Computed values

Calculations on Sn3Ge8C [P3m1, trigonal] with GGA-PBEsol yield a formation energy of 0.34 eV/atom.

With vdW-DF, we obtain for LiRu [P-6m2, hexagonal] a formation energy of 0.10 eV/atom.

Calculations on TaHf3C4 [Pm-3m] with DFT-LDA (remark: doubtful: it includes the strain energy of another functional's geometry) yield a formation energy of -1.00 eV/atom.

With GGA-PBEsol, we obtain for ZnGe [Cm] a formation energy of 0.20 eV/atom.

With GGA-PBEsol, we obtain for PdInSn [F-43m, cubic] a formation energy of -0.45 eV/atom.

With r2SCAN meta-GGA, we obtain for Zr4AuAlN2 [P-6m2, hexagonal] a formation energy of -1.21 eV/atom.

Calculations on Ir3Mg [Cmmm, orthorhombic] with PET-MAD-S 1.6 (machine-learned potential) yield a formation energy of -0.21 eV/atom.

With optB88-vdW, we obtain for InBAl3N5 [R3m, rhombohedral] (remark: doubtful: it includes the strain energy of another functional's geometry) a formation energy of -1.13 eV/atom.

With DFT-LDA, we obtain for Cu3As [P6_322, hexagonal] a formation energy of 0.21 eV/atom. As measured, Cu3As (phase not stated) has a formation enthalpy of -0.0304 eV/atom (298 K).

Calculations on BeZnCd4S6 [Cm] with GGA-PBEsol yield a formation energy of -0.74 eV/atom.

Calculations on RaO2 [C2/m, monoclinic] with GGA-PBEsol yield a formation energy of -1.86 eV/atom.

With DFT-LDA, we obtain for Zn4IrCu [I4/mmm] a formation energy of -0.06 eV/atom.

Calculations on Ga4N3As [Pmm2, orthorhombic] with HSE06 hybrid DFT (remark: doubtful: it includes the strain energy of another functional's geometry) yield a formation energy of -0.28 eV/atom.

Calculations on TiNbPtAl3 [Amm2] with HSE06 hybrid DFT yield a formation energy of -0.74 eV/atom.

Calculations on LaPd4Cu [Cmmm] with r2SCAN-L (remark: doubtful: it includes the strain energy of another functional's geometry) yield a formation energy of -0.58 eV/atom.

With r2SCAN+SOC, we obtain for Sn2Si3 [R3m, rhombohedral] a formation energy of 0.15 eV/atom.